Crystal  System  Method  Remark  Infrared intensity (per cell, field normal to the surface) [km/mol]
SiO2(101) (α-cristobalite, 4.9 single silanols/nm²)  band of the bend of OH bonded to Si (the 2nd highest in wavenumber of 3 such; one mode per cell) at the reacting site before the step Mg-O-H* + HfCl4 → Mg-O-HfCl3* + HCl (earlier: MgCp2 binds at O-H and loses Cp as CpH, then H2O replaces the grafted group's Cp with OH, releasing CpH), slab model with a cell area of 1.6 nm²  r2SCAN+rVV10  not checked against measurements; other bonds also changed, which the equation doesn't show  8.0